Simulation summary

wurtzite AlN with Lu on 16.7% of the cation sites, (0001) film at 0% biaxial strain, one quasi-random Al40Lu8N48 cell, single domain | GGA-PBEsol (remark: not checked against measurements) | elastic stiffness C11 314 GPa | elastic stiffness C12 138 GPa | elastic stiffness C13 120 GPa | elastic stiffness C33 266 GPa | elastic stiffness C44 95 GPa
polar o-Hf0.25Zr0.75O2 with 3.12% of the cations replaced by Ca and 1.56% of the O sites left vacant as compensation, zero external stress, one Zr24Hf7CaO63 SQS supercell, one domain, index 1 for the long axis and 3 for the polar axis, pointing along P relative to fluorite | DFT-LDA (remark: not checked against measurements) | elastic stiffness C11 391 GPa | elastic stiffness C22 385 GPa | elastic stiffness C33 376 GPa | elastic stiffness C23 133 GPa | elastic stiffness C13 132 GPa | elastic stiffness C12 164 GPa
wurtzite-structure ZnO with 8.33% of its cation sites occupied by Be, (0001) film, εxx = εyy = -2%, single SQS cell (Zn44Be4O48), single ferroelectric domain | r²SCAN (remark: not checked against measurements) | elastic stiffness C11 226 GPa | elastic stiffness C12 138 GPa | elastic stiffness C13 122 GPa | elastic stiffness C33 272 GPa | elastic stiffness C44 38 GPa
wurtzite-structure ZnO with 16.7% of its cation sites occupied by Cd, zero external stress, random alloy modelled by one Zn40Cd8O48 SQS, no domain walls | GGA-PBEsol (remark: not checked against measurements; the gap is narrow, which makes responses unsure) | elastic stiffness C11 187 GPa | elastic stiffness C12 119 GPa | elastic stiffness C13 106 GPa | elastic stiffness C33 193 GPa | elastic stiffness C44 32 GPa
wurtzite Al0.67Sc0.33N with 4.17% Ti on the cation sublattice and 4.17% C on the anion sublattice, zero external stress, random alloy modelled by one Al30Sc16Ti2C2N46 SQS, no domain walls | HSE (remark: not checked against measurements) | elastic stiffness C11 312 GPa | elastic stiffness C12 153 GPa | elastic stiffness C13 133 GPa | elastic stiffness C33 197 GPa | elastic stiffness C44 108 GPa
polar orthorhombic (Pca21) HfO2 with Mg on 9.38% of the cation sites and compensating vacancies on 4.69% of the O sites, stress-free, one quasi-random Hf29Mg3O61 cell, single domain, axis 1 the long one and 3 along the polarization as counted from fluorite | DFT-LDA (remark: not checked against measurements) | elastic stiffness C11 336 GPa | elastic stiffness C22 380 GPa | elastic stiffness C33 379 GPa | elastic stiffness C23 128 GPa | elastic stiffness C13 123 GPa | elastic stiffness C12 154 GPa
wurtzite AlN with Sc on 41.7% of the cation sites, with the dopants filling adjacent basal planes in turn, stress-free, Al28Sc20N48 cell, single domain | r2SCAN+rVV10 | elastic stiffness C11 296 GPa | elastic stiffness C12 126 GPa | elastic stiffness C13 131 GPa | elastic stiffness C33 240 GPa | elastic stiffness C44 73 GPa
wurtzite GaN with Ca on 4.17% of the cation sites and Hf on 4.17% of the cation sites, stress-free, one quasi-random Ga44Ca2Hf2N48 cell, single domain | r2SCAN+rVV10 (remark: not checked against measurements) | elastic stiffness C11 329 GPa | elastic stiffness C12 136 GPa | elastic stiffness C13 107 GPa | elastic stiffness C33 343 GPa | elastic stiffness C44 87 GPa
Pca2₁ ZrO2 with 3.12% Ga on cation sites and 1.56% F on anion sites, zero external stress, one Zr31GaO63F SQS supercell, one domain, index 1 for the long axis and 3 for the polar axis, pointing along P relative to fluorite | DFT-LDA (remark: not checked against measurements) | elastic stiffness C11 383 GPa | elastic stiffness C22 386 GPa | elastic stiffness C33 377 GPa | elastic stiffness C23 131 GPa | elastic stiffness C13 122 GPa | elastic stiffness C12 155 GPa
oxygen-doped wurtzite GaN (6.25% of the anion sites) with 2.08% compensating cation vacancies, fully relaxed Ga47N45O3 supercell, single-domain | GGA-PBEsol (remark: not checked against measurements) | elastic stiffness C11 327 GPa | elastic stiffness C12 122 GPa | elastic stiffness C13 89 GPa | elastic stiffness C33 359 GPa | elastic stiffness C44 86 GPa
wurtzite AlN with 8.33% of the anions replaced by P, fully relaxed Al48P4N44 supercell, single-domain | DFT-LDA (remark: not checked against measurements) | elastic stiffness C11 356 GPa | elastic stiffness C12 136 GPa | elastic stiffness C13 101 GPa | elastic stiffness C33 349 GPa | elastic stiffness C44 102 GPa
wurtzite-structure Ga0.75Sc0.25N with 12.5% of its cation sites occupied by Y, zero external stress, random alloy modelled by one Ga30Sc12Y6N48 SQS, no domain walls | r2SCAN+rVV10 (remark: not checked against measurements) | elastic stiffness C11 257 GPa | elastic stiffness C12 143 GPa | elastic stiffness C13 122 GPa | elastic stiffness C33 199 GPa | elastic stiffness C44 76 GPa
wurtzite-structure Ga0.75Sc0.25N with 12.5% of its cation sites occupied by La, zero external stress, random alloy modelled by one Ga30Sc12La6N48 SQS, no domain walls | GGA-PBEsol (remark: not checked against measurements) | elastic stiffness C11 214 GPa | elastic stiffness C12 124 GPa | elastic stiffness C13 106 GPa | elastic stiffness C33 194 GPa | elastic stiffness C44 60 GPa
polar orthorhombic (Pca21) Hf0.5Zr0.5O2 with Y on 6.25% of the cation sites and compensating vacancies on 1.56% of the O sites, (001) film at +1% biaxial strain, one quasi-random Hf15Zr15Y2O63 cell, single domain, axis 1 the long one and 3 along the polarization as counted from fluorite | GGA-PBEsol (remark: not checked against measurements) | elastic stiffness C11 316 GPa | elastic stiffness C22 361 GPa | elastic stiffness C33 351 GPa | elastic stiffness C23 117 GPa | elastic stiffness C13 100 GPa | elastic stiffness C12 118 GPa
polar o-Hf0.25Zr0.75O2 with 12.5% of the cations replaced by Y and 3.12% of the O sites left vacant as compensation, zero external stress, one Zr21Hf7Y4O62 SQS supercell, one domain, index 1 for the long axis and 3 for the polar axis, pointing along P relative to fluorite | HSE (remark: not checked against measurements; a more distorted form of the stress-free polar phase is lower) | elastic stiffness C11 332 GPa | elastic stiffness C22 387 GPa | elastic stiffness C33 379 GPa | elastic stiffness C23 131 GPa | elastic stiffness C13 104 GPa | elastic stiffness C12 134 GPa
wurtzite GaN alloyed with Zn and Mo at 12.5% and 4.17% of the cation sites, respectively, zero external stress, random alloy modelled by one Ga40Zn6Mo2N48 SQS, no domain walls | GGA-PBEsol (remark: not checked against measurements; the gap is narrow, which makes responses unsure) | elastic stiffness C11 311 GPa | elastic stiffness C12 125 GPa | elastic stiffness C13 93 GPa | elastic stiffness C33 328 GPa | elastic stiffness C44 79 GPa
wurtzite Al0.75Sc0.25N with Ge on 6.25% of the cation sites and compensating vacancies on 2.08% of the cation sites, stress-free, one quasi-random Al32Sc12Ge3N48 cell, single domain | HSE (remark: not checked against measurements) | elastic stiffness C11 321 GPa | elastic stiffness C12 142 GPa | elastic stiffness C13 117 GPa | elastic stiffness C33 241 GPa | elastic stiffness C44 100 GPa
wurtzite-structure GaN with 33.3% of its cation sites occupied by La, (0001) film, εxx = εyy = +2%, single SQS cell (Ga32La16N48), single ferroelectric domain | r2SCAN+rVV10 (remark: not checked against measurements) | elastic stiffness C11 167 GPa | elastic stiffness C12 96 GPa | elastic stiffness C13 96 GPa | elastic stiffness C33 177 GPa | elastic stiffness C44 41 GPa
wurtzite-structure AlN with 8.33% of its cation sites occupied by B, (0001) film, εxx = εyy = -3%, single SQS cell (Al44B4N48), single ferroelectric domain | r2SCAN+rVV10 (remark: not checked against measurements) | elastic stiffness C11 491 GPa | elastic stiffness C12 194 GPa | elastic stiffness C13 117 GPa | elastic stiffness C33 473 GPa | elastic stiffness C44 115 GPa
wurtzite-structure Al0.83Sc0.17N with 4.17% of its cation sites occupied by La, zero external stress, random alloy modelled by one Al38Sc8La2N48 SQS, no domain walls | GGA-PBEsol (remark: not checked against measurements) | elastic stiffness C11 299 GPa | elastic stiffness C12 138 GPa | elastic stiffness C13 119 GPa | elastic stiffness C33 256 GPa | elastic stiffness C44 87 GPa
polar o-ZrO2 (Pca2_1) with a cation sublattice that is 12.5% V and 3.12% vacant, the vacancies compensating the V, zero external stress, one Zr27V4O64 SQS supercell, one domain, index 1 for the long axis and 3 for the polar axis, pointing along P relative to fluorite | r2SCAN+rVV10 (remark: not checked against measurements) | elastic stiffness C11 264 GPa | elastic stiffness C22 324 GPa | elastic stiffness C33 333 GPa | elastic stiffness C23 123 GPa | elastic stiffness C13 85 GPa | elastic stiffness C12 115 GPa
polar o-HfO2 with 6.25% of the cations replaced by La and 1.56% of the O sites left vacant as compensation, zero external stress, one Hf30La2O63 SQS supercell, one domain, index 1 for the long axis and 3 for the polar axis, pointing along P relative to fluorite | r²SCAN (remark: not checked against measurements) | elastic stiffness C11 343 GPa | elastic stiffness C22 374 GPa | elastic stiffness C33 379 GPa | elastic stiffness C23 126 GPa | elastic stiffness C13 104 GPa | elastic stiffness C12 132 GPa
polar o-ZrO2 with 6.25% of the cations replaced by La and 1.56% of the O sites left vacant as compensation, biaxially strained (0%) (111) film, one Zr30La2O63 special quasi-random supercell, monodomain state, direction 1 the long axis and direction 3 the polar axis, with P measured from fluorite | r²SCAN (remark: not checked against measurements) | elastic stiffness C11 318 GPa | elastic stiffness C22 352 GPa | elastic stiffness C33 356 GPa | elastic stiffness C23 120 GPa | elastic stiffness C13 98 GPa | elastic stiffness C12 123 GPa
wurtzite-structure Al0.75Sc0.25N with 12.5% of its cation sites occupied by B, zero external stress, random alloy modelled by one Al30Sc12B6N48 SQS, no domain walls | DFT-LDA (remark: not checked against measurements) | elastic stiffness C11 298 GPa | elastic stiffness C12 149 GPa | elastic stiffness C13 130 GPa | elastic stiffness C33 208 GPa | elastic stiffness C44 104 GPa